| compound | space group | functional | result |
|---|---|---|---|
| Rb2PbSeS | P2_1/m | r²SCAN+rVV10 | electron effective mass along the b axis 0.20 m0; conduction-band effective mass at 17° from [101] 2.1 m0; conduction-band effective mass at 15° from [10−1] 5.4 m0 |
| La3CuGeSe7 | P6_3 | r²SCAN+rVV10 | in-plane electron effective mass m*_ab 0.90 m0; electron effective mass along the c axis 0.45 m0 |
| NiAuF5 | C2/c | r²SCAN+U | electron effective mass along the b axis 12 m0; conduction-band effective mass at 3° from [101] 17 m0 |
| Sr2P7Br | P2_1/m | r2SCAN | electron effective mass along the b axis 0.40 m0; conduction-band effective mass at 24° from [10−1] 0.91 m0; conduction-band effective mass at 10° from [101] 1.2 m0 |